DFT results

Within r²SCAN, Sc₂GaGe₂ (space group Immm) is found to have an abs(C_Q) for Ga of 27.1 MHz, a highest NQR transition frequency for Ga of 15.6 MHz, a V_zz at the Ge nucleus of -10.7 ×10²¹ V/m², a η_Q(Ge) of 0.89, an abs(C_Q) for Ge of 50.9 MHz and a highest NQR transition frequency for Ge of 7.91 MHz.